formula, space group, case, theory, remark, work function [eV]
Zr2CO, "P4/mmm, no. 123", "(110)-oriented surface, 6.9 Å thick layer", PBEsol, -, 2.7
ZnNiTe2, "P-3m1, no. 164", "(10-10)-oriented surface, 3.7 Å thick layer", r²SCAN, -, 4.6
Bi, -, "(0001) film, about 8 Å thick, with Sb for the outermost Bi", r²SCAN, doubtful, 4.8
PdTa2Se5, "Cmcm, no. 63", "2D sheet, 2 layers thick", optB86b-vdW, -, 5.2
vulcanite CuTe, -, "2D sheet, 2 layers thick", r²SCAN+D4, -, 4.7
CrB-type CaSi, Cmcm, "(001) surface, 13.5 Å film", rVV10, -, 3.4
Ba2IrO4, -, "(001) surface slab, ≈13-Å-thick layer, indices in the ordered crystal's lattice basis", r²SCAN, -, 2.1
RuGe, "Pm-3m, no. 221", "(110)-oriented surface, 8.5 Å thick layer", PBEsol, -, 4.8
delafossite CuRhO2, "R-3m, no. 166", "(10-10)-oriented surface, 3.6 Å thick layer", PBE, -, 5.4
CrB-type HfNi, -, "(001)-oriented surface, 4.1 Å thick layer", PBE, -, 4.0
Si3C, Pmn21, "(100) surface, 5.0 Å film", PW91, -, 4.6
PtCu4, "Immm, no. 71", "(001)-oriented surface, 13.0 Å thick layer", r²SCAN, -, 4.3